Within r2SCAN+rVV10, the (102) surface of Cu2InGaTe4 [I-4] is found to have a surface energy of 0.5 J/m2.